First-principles data

compound	space group	case	method	remark	result
gas-phase ion-pair formation e⁻ + Se(SMe)2 → Se(SMe)⁺ + SMe⁻ + e⁻	-	-	r2SCAN-D4//ωB97X-D3(BJ)	not checked against measurements	thermochemical threshold at 0 K 8.84 eV
tetragonal MoSi2	No. 139	P at an interstitial site (P_{i})	DFT (r2SCAN)	not checked against measurements; may not be converged with the cell's size	relative formation energy of P (most stable site = 0) under extreme Mo-rich conditions, at which a native defect forms at no energy cost 6.99 eV; relative formation energy of P (most stable site = 0) under extreme Si-rich conditions, at which a native defect forms at no energy cost 4.04 eV; formation energy relative to the most stable P site, at the midpoint of the chemical potential range 5.51 eV